Computed values

With r2SCAN+SOC, we obtain for La4CuO7 (C2/m) a density of states within about 0.4 eV of the Fermi level of 0.062 states/eV per atom.

With MS0, we obtain for the neutral H_i defect in rock-salt strontium sulfide (Fm-3m) (32-atom host supercell, S-rich regime) (remark: doubtful: it includes the strain energy of another functional's geometry) a formation energy of 2.1 eV.

Calculations on Fe5Ga (Cmmm) with r2SCAN+SOC yield a density of states within about 0.2 eV of the Fermi level of 0.512 states/eV per atom, a largest spin moment on one atom of 2.745 μB and a largest orbital moment on one atom, in size of 0.047 μB.

With HISS, we obtain for the (0001) surface of Mg4NiCu2 (R-3m) (21.0 Å film) (remark: doubtful: it includes the strain energy of another functional's geometry) a surface energy of 0.8 J/m2.